Calculated properties

β-Si3N4(0001) surface with 6.0 NH2 and 6.0 NH groups per nm², C atom (in C4FeO4; bonded to O and Fe; one of 4 alike) of the adsorbed product of the step Fe(CO)5 → Fe(CO)4* + CO, adsorption density 0.67 nm⁻²
functional: r2SCAN on r2SCAN+rVV10 geometries
remark: the product may have lower forms; less sure, as electrons probably drifted into a level that the hole pulls down
QTAIM charge of C in the presence of the core hole, including the hole's charge: 0.32 e
screening electrons gained by the adsorbate with the core hole (Bader count, which overstates charge transfer): 0.18

amorphous phase of In-Ga-Zn-O with 5:1:6 cation stoichiometry, In atom (bonded to 5 O; to 6 O without the defect; 2.66 Å from the defect) at an O vacancy with one H 2.1 Å away (charge -1; as H on metal; the missing O was bonded to 2 In and 2 Zn; the metals nearest to the vacant site are In at 1.4 Å, Zn at 2.2 Å, Zn at 2.6 Å, Zn at 2.7 Å and In at 2.7 Å)
functional: HSE06 on r2SCAN geometries
remark: such values missed their lab check, which had only other elements; a learned potential made the glass; the structure isn't a minimum in HSE06; it may ionize in a larger cell; metals trap two of the electrons, and in HSE06 such forms are almost never as stable as charge +1; the sign means little, as η is near 1
C_Q(¹¹⁵In): -221 MHz

cubic diamond (carbon), S_C–S_C complex, charge 0, C2h but nearly D3d symmetry, local vibrational mode: the only one
functional: r²SCAN
fraction of the mode's kinetic energy on one of the two S atoms of the defect: 0.25
proportion of the vibrational mode's kinetic energy carried by the other atom of the defect's S pair: 0.25
angle of the mode eigenvector to a ⟨111⟩ axis at the second of the defect's two sulfur atoms: 1 °

MgZnO2 (Pmc21), Mn on Zn's site, an ordered alloy
functional: HSE06
remark: less sure for a partly filled d or f shell; the host's gap may be too narrow; this method missed its lab check
(2+/+) level relative to the valence band maximum: 0.43 eV
(2+/+) level's depth below the conduction band minimum: 3.43 eV
(+/0) level relative to the valence band maximum: 1.61 eV
(+/0) level's depth below the conduction band minimum: 2.25 eV

aqueous cleavage of the Ge-O bond of Ge(GeH3)3-OGeH3 (a cluster model of germanium's native oxide) by F⁻, associative pathway, 3 additional explicit waters, etchant concentration 1 mol/L
functional: ωB97M-V/SMD//B3LYP-D4
remark: this method missed its lab check
electronic energy of the reactant complex relative to the isolated reactants: -39.8 kJ mol⁻¹
E_elec rel. to isolated reactants (INT, adduct): -26.9 kJ mol⁻¹
electronic energy of the product complex relative to the isolated reactants: -17.4 kJ mol⁻¹

AlN(10-10) with every surface Al capped by one NH2 and every surface N by one H, reaction N-H* + Ti(OiPr)4 → N-Ti(OiPr)3* + iPrOH (first ligand exchange), simulation box cross-sectional area: 0.93 nm2
functional: r2SCAN+rVV10
remark: this method missed its lab check on barriers; crowded by its periodic images
E(TS) − E(adsorbed reactants): 0.61 eV
transition-state energy relative to the separated reactants: -0.58 eV
reverse activation barrier Ea,r with respect to the adsorbed products: 0.08 eV

first transition state in the aqueous cleavage of the Si-C bond of Si(OSiH3)2(OH)-CH3 (a cluster model of a low-k organosilicate) by HF with H3O⁺, 3 further explicit waters, etchant at 1 mol/L, its parts already together, associative path; at this point: Si-F forms and 3 H transfers
functional: B3LYP-D4/C-PCM
length of the Si–C bond to the leaving group: 1.837 Å
absolute value of the imaginary frequency: 253 cm⁻¹
Si···F distance for the bond being formed: 2.283 Å
∠(forming bond, bond to LG): 85 °

the gas-phase ligand exchange Pt(CH3)3Cp + Zn(C2H5)2 → Pt(C2H5)(CH3)2Cp + Zn(C2H5)(CH3)
functional: r2SCAN-D4 on a saddle from the learned potential OrbMol-v2
remark: not checked against measurements; DFT didn't confirm this saddle
ΔEel(separated reactants → TS) for step 1 of 2 on the singlet potential energy surface: 137.5 kJ mol⁻¹

Ga3AlP4 (P-43m, #215), point defect Si_i, atomically ordered alloy
functional: r2SCAN with HSE06 band edges
remark: a lower state may be missing; the guest may have taken a host atom's site; a further charge may be stable
q_max (stable charge states): 4 e
q_min (lowest stable charge state): -2 e

clean Ir(111) surface, band of the bend of IrH bonded to 9 Ir (the higher in wavenumber of 2 such; one mode per cell) at the reacting site after the step H2O → OH* + H* (H2O dissociates at a bond to H), computational cell 1.0 nm² in area
functional: rev-vdW-DF2
remark: such values missed their lab check in r2SCAN+rVV10; the product may have lower forms
harmonic vibrational frequency: 533 cm⁻¹

gas-phase ligand exchange Ti(N(CH3)2)3Cp + AlCl3 → Ti(N(CH3)2)2CpCl + Al(N(CH3)2)Cl2
functional: PBE0-D3(BJ)//ωB97X-D3(BJ)
remark: not checked against measurements
H(products) − H(reactants) at 298 K: -56.2 kJ mol⁻¹

CH3CH2I adsorbed on Ru(0001) precovered with 1.3 dmpd per nm², 1.59 nm² cell, dmpd: 2,4-dimethylpentadienyl
functional: rev-vdW-DF2
remark: this method missed its lab check on clean surfaces
adsorption energy E_ads (negative = bound): -1.29 eV

earliest intermediate in the water-mediated cleavage of the Si-O bond joining Si(OSiH3)(OH)2 to OH (a SiO2 cluster model) in water, 3 further explicit waters, in pure water, associative path; at this point: adduct
functional: B3LYP-D4/C-PCM
length of the Si–O bond to the leaving group: 1.671 Å

chlorine-passivated germanium (001) surface with 2×1 periodicity, reaction AsH3(g) + Cl* → AsH2* + HCl(g) (exchange with a surface group; the two bonds swap partners) at a surface Sn atom next to Ge, slab model with a 2.56 nm² lateral cell
functional: r2SCAN+rVV10
remark: not checked against measurements
surface reaction barrier from the adsorbed reactant, E_act: 0.77 eV
transition-state energy relative to the separated reactants: 0.56 eV
Eb,rev referenced to the adsorbed products: 0.74 eV
overall energy barrier including desorption (largest rise from any state to a later one): 0.77 eV

Sn on Zn's site near the interface of amorphous Al2O3 on amorphous InGaZn4O7, 7.0 Å into the amorphous InGaZn4O7 from interface 2, at a site bonded to 4 O
functional: HSE06
remark: one site in one model; shallow levels aren't counted
thermodynamically stable charge state for all Fermi levels in the gap of amorphous InGaZn4O7: 2 e

RuCp2 adsorbed on Ge(111), with one Cl on each top Ge atom, adsorbed without dissociation, 0.80/nm²
functional: RPBE-D3//r2SCAN+rVV10
remark: not checked against measurements; the gap nearly closes, so it's sensitive to the cell and method
adsorption energy (negative if bound): -0.47 eV